reactant complex of the gas-phase ligand exchange Al(C2H5)2(CH3) + Al(CH3)3 → Al(C2H5)(CH3)2 + Al(C2H5)(CH3)2, singlet state
functional: ωB97X-D3(BJ)
Al-C distance (shorter bond that the reaction breaks): 1.97 Å
Al-C Mayer bond order (shorter bond that the reaction breaks): 1.10
Al-C distance (longer bond that the reaction breaks): 2.13 Å
Al-C Mayer bond order (longer bond that the reaction breaks): 0.57
aluminum–carbon distance of the shorter bond formed during the reaction: 2.12 Å
MBO of the shorter Al–C bond formed by the reaction: 0.62